Calculated properties

Ni2LiSi [Fm-3m] by DFT-HSE06 → calculated VBM–CBM gap 0.00 eV
AlSr2GeAs [P21/m] by AM05 (remark: doubtful: it includes the strain energy of another functional's geometry) → E_f -0.64 eV atom⁻¹
In5Ti2Zr [I4/mmm] by PET-OMat-S (machine-learned potential) → G_VRH 42.81 GPa, polycrystalline Young's modulus (Hill) 109.1 GPa, elastic modulus C11 132.2 GPa, elastic modulus C12 44.50 GPa, elastic modulus C13 63.40 GPa, elastic modulus C33 116.6 GPa
Ta2W3S9Se [R3m], neutral S vacancy (site 7 of 9), 45-atom cell by r2SCAN+rVV10 → average outward relaxation of the first-neighbor shell around the defect 0.202 Å, largest atomic shift in the host crystal 0.458 Å
Cr3MoNbC2 [Cm] by DFT-PBEsol → E_f -0.20 eV atom⁻¹
Ge2Si5C5Sn2 [R3m], Pb(Ge) defect (site 2 of 2), 1 of 6 replaced by DFT-r2SCAN → DOS near E_F (about ±0.4 eV) 0.141 states/eV per atom
Rh4TiMg3(10-10) [R-3m], d_slab = 3.8 Å by DFT-r2SCAN → ⟨d_NN⟩ 2.485 Å, slab thickness between the outermost nuclei 3.471 Å, shortest nearest-neighbor distance 2.229 Å
HfTi2MoN4 [P-3m1], neutral Hf-on-Ti antisite, 32-atom cell, from the pure elements by DFT-r2SCAN (remark: doubtful) → E_f 0.43 eV
perovskite FeCaO3 [Pnma], H(i)[0] defect, 40-site supercell by HISS → total spin magnetic moment of the cell 33 Bohr magnetons, maximum spin magnetic moment on a single atom 3.901 Bohr magnetons
InPtMg(1 1 0) [F-43m], d_slab = 6.7 Å by DFT-HSE06 → E_vac − E_F 3.89 eV
Ga2HgZn3V2 [Fmmm] by DFT-PBEsol → bulk modulus 132 GPa
Al5Rh6Hf [C2/m], V(Al)[0] defect (site 2 of 3), 36-atom cell, μ_i = μ_i(pure element) by DFT-PBEsol → E_f 2.47 eV